Simulation summary

polar orthorhombic (Pca21) Hf0.5Zr0.5O2 with Zn on 3.12% of the cation sites and compensating vacancies on 1.56% of the O sites, (001) film, ε_xx = ε_yy = +2%, single SQS cell (Zr16Hf15ZnO63) | r2SCAN+rVV10 | density (ρ) 7.841 g/cm3 | effective polar optical phonon frequency 284 cm^-1
4H-SiC (P63mc), P on C's site, 4H polytype, quasi-cubic (k) C site, charge +1, no free-carrier scattering, 1e20 defects/cm³ | r2SCAN + T-matrix and Boltzmann transport (remark: this method missed its lab check on dopants that give free carriers; the defect's scattering is probably a little low) | average phonon-defect relaxation rate 1/τ at 2 THz, force-constant change only 0.023 ns⁻¹ | average phonon-defect relaxation rate 1/τ at 3 THz, force-constant change only 0.13 ns⁻¹ | average phonon-defect relaxation rate 1/τ at 4 THz, force-constant change only 0.47 ns⁻¹ | average phonon-defect relaxation rate 1/τ at 6 THz, force-constant change only 3.6 ns⁻¹ | average phonon-defect relaxation rate 1/τ at 8 THz, force-constant change only 52 ns⁻¹ | average phonon-defect relaxation rate 1/τ at 12 THz, force-constant change only 56 ns⁻¹
monoclinic HfO2 (P21/c), B on Hf's site, charge +1, spin 1, about C1 symmetry, nucleus: Hf with 7 O at 2.03 to 2.25 Å, 6.3 Å from the atom with the most spin | r2SCAN on HSE06 geometries (remark: a lower, rearranged state exists; the isotropic part lacks core polarization) | A_iso(¹⁷⁷Hf) 14.7 MHz | axial hyperfine constant b of hafnium-177 with A∥ = a + 2b 2.60 MHz
gaseous MnOF2⁺, triplet, cation of: difluorooxomanganese | ωB97X-D3(BJ) | d(Mn–O) 1.539 Å | center–ligand internuclear distance R(Mn–F) 1.652 Å | F–Mn–F interatomic angle 120 degrees | angle between the Mn–F and Mn–O bonds 120 degrees
GeAsSe (Pnna), interstitial W | DD-RSH-CAM (remark: this charge state isn't settled) | d_NN(W–Se) at q = -3 2.31 Å
reaction TiCl* → Ti* + Cl* on Si/Ti-terminated C54-TiSi2(131) (axes a < b < c) | r2SCAN+rVV10//rev-vdW-DF2 (remark: this method puts whole depositions too far uphill) | energy change of the surface reaction, each species adsorbed on its own 0.68 eV
Ru(OH)* → Ru* + OH* on the Ru(0001) surface | rev-vdW-DF2 (remark: this method missed its lab check) | activation energy from the adsorbed reactant 0.83 eV
fluorine on oxygen's site in a stack of monoclinic HfO2(010) sandwiched between TiN(001) electrodes, 2.1 Å from the outermost atomic plane of the electrode at interface 1, coordinated by 3 Hf and 1 Ti, 9.4×10¹³ cm⁻² | PBEsol (remark: one site in one model; includes another atom's leaving its site) | ΔN_Bader of the electrode due to the defect (positive for electrons gained) 0.49 | net atomic charge of F from Bader analysis -0.77 e